Calculated properties

Task: estimate the transition-state theory on HSE06-D3(BJ)//r2SCAN+rVV10 result for the reaction Ru(tmm)(CO)3 → C7H5O3Ru* + H* (by C-H scission, and then H2O leaves to the gas; Ru(tmm)(CO)3 = tricarbonyl(trimethylenemethane)ruthenium) at a full inhibitor layer of 3-hexyne (bound by hexyne + H* → C6H11*; 2.8 per nm²) on w-CoO(0001) with a bridging OH density of 5.7 × 10¹⁴ cm⁻² (Co native oxide model) (1.40 nm² cell, gas at 10 Pa) (remark: not checked against measurements; an unconfirmed saddle; with estimated vibrations).
Answer: Arrhenius activation energy at 250 °C, relative to the adsorbed state 2.80 eV, log10 of the rate constant from the adsorbed state in s⁻¹ at 250 °C -14.1, log10(k_−1/s⁻¹) for the reverse step at 250 °C 11.4 and log10 γ (γ = reaction probability per collision) at 250 °C -35.3

Q: What does transition-state theory on HSE06-D3(BJ)//r2SCAN+rVV10 give for the reaction [C4H9S]* + HfCpCl3 → Cl* + [C4H9S]Hf(C5H5)Cl2 (HfCpCl3 = trichloro(cyclopentadienyl)hafnium) at a full inhibitor layer of butanethiol (bound by BuSH + OH* → C4H9S* + H2O; 3.3 per nm²) on amorphous HfO2 with 6.7 OH per nm² (1.19 nm² cell, gas at 10 Pa) (remark: not checked against measurements; from a constrained structure, not a true saddle; one patch of a glass that a learned potential made; the constraint may raise the top; the products lie above the transition state; with estimated vibrations)?
A: The Arrhenius activation energy at 250 °C, relative to the adsorbed state is 1.23 eV, the log10 of the rate constant from the adsorbed state in s⁻¹ at 250 °C is 1.3 and the log10 γ (γ = reaction probability per collision) at 250 °C is -3.0.

Task: estimate the transition-state theory on HSE06-D3(BJ)//r2SCAN+rVV10 result for the reaction O-H* + Ru(tmm)(CO)3 → O-Ru(CO)3(tmm·H)* (Ru(tmm)(CO)3 = tricarbonyl(trimethylenemethane)ruthenium) at a full inhibitor layer of (tert-butyl)(dimethylamino)dimethylsilane (bound by SiMe2(tBu)(NMe2) + H* → SiC6H15* + C2H7N; 0.7 per nm²) on methylated amorphous SiO2 with 2.8 Si-CH3/nm² and 1.4 OH/nm² (model of SiOCH) (1.45 nm² cell, gas at 10 Pa) (remark: not checked against measurements; one patch of a glass that a learned potential made; the slab may have a lower form; with estimated vibrations).
Answer: Arrhenius activation energy at 250 °C, relative to the adsorbed state 1.87 eV, log10 of the rate constant from the adsorbed state in s⁻¹ at 250 °C -4.9, log10(k_−1/s⁻¹) for the reverse step at 250 °C 4.5 and log10 of forward reaction events per site per second at 250 °C, disregarding the reverse reaction -13.2

Q: What does transition-state theory on rev-vdW-DF2//r2SCAN+rVV10 give for the reaction Al(iBu)3 → C12H26Al* + H* (by C-H scission; Al(iBu)3 = triisobutylaluminium) at a full inhibitor layer of butanethiol (bound by BuSH → C4H9S* + ½ H2; 6.1 per nm²), less one molecule per cell, on bare W(110) (1.48 nm² cell, gas at 10 Pa) (remark: not checked against measurements; an unconfirmed saddle; the reference layer relaxed to a lower form; with estimated vibrations)?
A: The Arrhenius activation energy at 250 °C, relative to the adsorbed state is 1.11 eV, the log10 of the rate constant from the adsorbed state in s⁻¹ at 250 °C is 1.1, the log10(k_−1/s⁻¹) for the reverse step at 250 °C is 9.1 and the log10 γ (γ = reaction probability per collision) at 250 °C is -13.1.

Q: What does transition-state theory on rev-vdW-DF2//r2SCAN+rVV10 give for the reaction Ru(EtCp)2 → C14H17Ru* + H* (by C-H scission; Ru(EtCp)2 = bis(ethylcyclopentadienyl)ruthenium) at a full inhibitor layer of 1,2-ethanedithiol (bound by ethanedithiol → C2H5S2* + ½ H2; 6.1 per nm²), less one molecule per cell, on bare Cu(111) slab (1.48 nm² cell, gas at 10 Pa) (remark: not checked against measurements; the inhibitors move aside, over an unknown barrier; the reference layer relaxed to a lower form; with estimated vibrations)?
A: The Arrhenius activation energy at 250 °C, relative to the adsorbed state is 1.69 eV, the log10 of the rate constant from the adsorbed state in s⁻¹ at 250 °C is -2.4, the log10(k_−1/s⁻¹) for the reverse step at 250 °C is 11.3 and the log10 γ (γ = reaction probability per collision) at 250 °C is -14.5.

Q: What does transition-state theory on r2SCAN+rVV10 give for the reaction Mo(CO)6 → Mo(CO)5* + CO* at a full inhibitor layer of bis(dimethylamino)dimethylsilane (bound by SiMe2(NMe2)2 → SiC4H12N* + C2H6N*; 1.1 per nm²), less one molecule per cell, on clean (100)-oriented TiN surface (1.78 nm² cell, gas at 10 Pa) (remark: not checked against measurements; from a constrained structure, not a true saddle; its electronic state is in doubt; with estimated vibrations)?
A: The Arrhenius activation energy at 250 °C, relative to the adsorbed state is 0.29 eV, the log10 of the first-order pre-exponential factor for reaction of the adsorbed species in s⁻¹ at 250 °C is 13.1, the log10 of the rate constant from the adsorbed state in s⁻¹ at 250 °C is 10.3, the log10(k_−1/s⁻¹) for the reverse step at 250 °C is 7.9 and the log10 of forward reaction events per site per second at 250 °C, disregarding the reverse reaction is 4.2.

Q: What does transition-state theory on optB88-vdW//r2SCAN+rVV10 give for the reaction Ru(EtCp)2 → C14H17Ru* + H* (by C-H scission; Ru(EtCp)2 = bis(ethylcyclopentadienyl)ruthenium) at a full inhibitor layer of (3-aminopropyl)triethoxysilane (bound by APTES → SiC9H22NO3* + ½ H2; 1.3 per nm²), less one molecule per cell, on bare Ru(0001) slab (1.57 nm² cell, gas at 10 Pa) (remark: not checked against measurements; a higher saddle may lie on the way; with estimated vibrations)?
A: The Arrhenius activation energy at 250 °C, relative to the adsorbed state is 0.32 eV, the log10 of the rate constant from the adsorbed state in s⁻¹ at 250 °C is 10.0, the log10(k_−1/s⁻¹) for the reverse step at 250 °C is 7.9 and the log10 γ (γ = reaction probability per collision) at 250 °C is 0.0.

Q: What does transition-state theory on r2SCAN+rVV10 give for the reaction N-H* + MoO2Cl2 → N-MoOCl2(OH)* on θ-TaN(0001) surface with NH at full coverage in place of the next N layer (0.89 nm² cell, gas at 10 Pa) (remark: this method missed its lab check on sticking probabilities; crowded by its periodic images; the adsorbed molecule is an ion)?
A: The Arrhenius activation energy at 250 °C, relative to the adsorbed state is 0.91 eV, the log10 of the first-order pre-exponential factor for reaction of the adsorbed species in s⁻¹ at 250 °C is 12.0, the log10 of the rate constant from the adsorbed state in s⁻¹ at 250 °C is 3.2 and the log10 of forward reaction events per site per second at 250 °C, disregarding the reverse reaction is -0.1.

Task: estimate the transition-state theory on HSE06-D3(BJ)//r2SCAN+rVV10 result for the reaction O-H* + Ru(tmm)(CO)3 → O-Ru(CO)3(tmm·H)* (Ru(tmm)(CO)3 = tricarbonyl(trimethylenemethane)ruthenium) at a full inhibitor layer of (dimethylamino)trimethylsilane (bound by SiMe3(NMe2) + H* → SiC3H9* + C2H7N; 3.3 per nm²), less one molecule per cell, on Si0.5Ge0.5(100), with OH on each dimer's Si and H on its Ge, on alternate sides of the row (1.22 nm² cell, gas at 10 Pa) (remark: not checked against measurements; one random arrangement of the alloy; with estimated vibrations).
Answer: Arrhenius activation energy at 250 °C, relative to the adsorbed state 1.54 eV, log10 of the rate constant from the adsorbed state in s⁻¹ at 250 °C -2.8, log10(k_−1/s⁻¹) for the reverse step at 250 °C 3.2 and log10 of forward reaction events per site per second at 250 °C, disregarding the reverse reaction -11.6

Q: What does transition-state theory on rev-vdW-DF2//r2SCAN+rVV10 give for the reaction Mo(PhEt)* + H2 → Mo(H2)* + PhEt (with the co-reactant's H-H bond parted) on AlN(0001), with NH2 on three in four of the top Al atoms and NH3 on the rest, carrying the product of Mo(PhEt)2 → Mo(PhEt)* + PhEt (1.00 nm² cell, gas at 10 Pa) (remark: not checked against measurements; a lower path may exist; from a constrained structure, not a true saddle; its electronic state is in doubt; the polar slab has an unscreened field; the precursor's own reaction is doubtful; with estimated vibrations)?
A: The Arrhenius activation energy at 250 °C, relative to the adsorbed state is 1.38 eV, the log10 of the rate constant from the adsorbed state in s⁻¹ at 250 °C is -1.7 and the log10 γ (γ = reaction probability per collision) at 250 °C is -16.5.

Q: What does transition-state theory on rev-vdW-DF2//r2SCAN+rVV10 give for the reaction MoF6 → MoF5* + F* on hydroxylated wz-ZnO(0001) slab with a bridging OH surface density of 5.6 nm⁻² (1.08 nm² cell, gas at 10 Pa) (remark: this method missed its lab check on sticking probabilities; includes a rearrangement of the surface; other bonds change too; the polar slab has an unscreened field)?
A: The Arrhenius activation energy at 250 °C, relative to the adsorbed state is 0.19 eV, the log10 of the rate constant from the adsorbed state in s⁻¹ at 250 °C is 11.2 and the log10 of forward reaction events per site per second at 250 °C, disregarding the reverse reaction is 4.2.

Task: estimate the transition-state theory on HSE06-D3(BJ)//r2SCAN+rVV10 result for the reaction O-H* + HfCl4 → O-HfCl3* + HCl at a full inhibitor layer of (dimethylamino)trimethylsilane (bound by SiMe3(NMe2) + H* → SiC3H9* + C2H7N; 3.4 per nm²), less one molecule per cell, on silicon (100)-(2×1) surface in which every dimer carries one OH group and one hydrogen atom (OH always on the same side of the row) (1.18 nm² cell, gas at 10 Pa) (remark: not checked against measurements; from a constrained structure, not a true saddle; with estimated vibrations).
Answer: Arrhenius activation energy at 250 °C, relative to the adsorbed state 1.06 eV, log10 of the rate constant from the adsorbed state in s⁻¹ at 250 °C 2.9 and log10 γ (γ = reaction probability per collision) at 250 °C -4.4

Q: What does transition-state theory on r2SCAN+rVV10 give for the reaction MoO2Br2 → MoO2Br* + Br* at a full inhibitor layer of butanethiol (bound by BuSH → C4H9S* + ½ H2; 5.9 per nm²) on bare Mo(110) slab (1.54 nm² cell, gas at 10 Pa) (remark: not checked against measurements; from a constrained structure, not a true saddle; the adsorbed precursor is ionized, so this holds only at about one per cell; the inhibitors move aside, over an unknown barrier; the top may be a constrained point on the way into the layer; with estimated vibrations)?
A: The Arrhenius activation energy at 400 °C, relative to the adsorbed state is 1.86 eV and the log10 of the rate constant from the adsorbed state in s⁻¹ at 400 °C is -1.8.